Calculated properties

An O atom (bonded to 1 In, 1 Ga and 1 Zn; 3.41 Å from the defect) at an O vacancy (charge 0; the missing O was bonded to 1 In, 2 Ga and 1 Zn; nearest metals In at 1.6 Å, Zn at 2.0 Å, Ga at 2.3 Å, Ga at 2.5 Å and Ga at 2.8 Å) in amorphous InGaZnO4 was studied in LAK on r²SCAN geometries (remark: such values missed their lab check; a learned potential made the glass), where its quadrupole coupling C_Q of ¹⁷O equals 4.84 MHz.